Simulation summary

Q: What does DFT-r2SCAN give for HfNb2C2 (space group R-3m)?
A: The ωp,min over all directions is 3.54 eV, the ωp (maximum over directions) is 3.94 eV, the unscreened plasma frequency along a is 3.94 eV, the Drude plasma frequency for E ∥ b is 3.94 eV, the plasma frequency for light polarized along c is 3.54 eV and the rms Fermi velocity is 5.90 10⁵ m/s.

Q: What does DFT-r2SCAN give for NbGe (space group P213)?
A: The ωp,min over all directions is 3.96 eV, the ωp (maximum over directions) is 3.96 eV, the unscreened plasma frequency along a is 3.96 eV, the Drude plasma frequency for E ∥ b is 3.96 eV, the plasma frequency for light polarized along c is 3.96 eV and the rms Fermi velocity is 5.31 10⁵ m/s.

Q: What does DFT-r2SCAN give for cubic V6IrAl (space group Pm-3, no. 200)?
A: The ωp,min over all directions is 3.00 eV, the ωp (maximum over directions) is 3.00 eV, the unscreened plasma frequency along a is 3.00 eV, the Drude plasma frequency for E ∥ b is 3.00 eV, the plasma frequency for light polarized along c is 3.00 eV and the rms Fermi velocity is 2.30 10⁵ m/s.

Q: What does DFT-PBEsol give for TaNiGe (space group Pnma)?
A: The ωp,min over all directions is 2.56 eV, the ωp (maximum over directions) is 3.30 eV, the unscreened plasma frequency along a is 3.30 eV, the Drude plasma frequency for E ∥ b is 2.56 eV, the plasma frequency for light polarized along c is 2.61 eV and the rms Fermi velocity is 3.06 10⁵ m/s.

Q: What does r2SCAN+D4 give for rhombohedral Bi4SeS2 (space group R-3m, no. 166)?
A: The ωp,min over all directions is 0.81 eV, the ωp (maximum over directions) is 1.54 eV, the unscreened plasma frequency along a is 1.54 eV, the Drude plasma frequency for E ∥ b is 1.54 eV, the plasma frequency for light polarized along c is 0.81 eV and the rms Fermi velocity is 4.23 10⁵ m/s.

Task: estimate the r2SCAN+rVV10 result for orthorhombic Ta4BTe8 (space group Pbam, no. 55).
Answer: ωp,min over all directions 0.78 eV, ωp (maximum over directions) 2.97 eV, unscreened plasma frequency along a 0.78 eV, Drude plasma frequency for E ∥ b 0.96 eV, plasma frequency for light polarized along c 2.97 eV and rms Fermi velocity 3.65 10⁵ m/s

Task: estimate the DFT-r2SCAN result for trigonal Rh2AlGe2 (space group P-3m1, no. 164).
Answer: ωp,min over all directions 3.87 eV, ωp (maximum over directions) 4.93 eV, unscreened plasma frequency along a 4.93 eV, Drude plasma frequency for E ∥ b 4.93 eV, plasma frequency for light polarized along c 3.87 eV and rms Fermi velocity 7.92 10⁵ m/s

Task: estimate the DFT-r2SCAN result for rhombohedral Zr3N2 (space group R-3c, no. 167).
Answer: ωp,min over all directions 2.68 eV, ωp (maximum over directions) 3.71 eV, unscreened plasma frequency along a 2.68 eV, Drude plasma frequency for E ∥ b 2.68 eV, plasma frequency for light polarized along c 3.71 eV and rms Fermi velocity 3.76 10⁵ m/s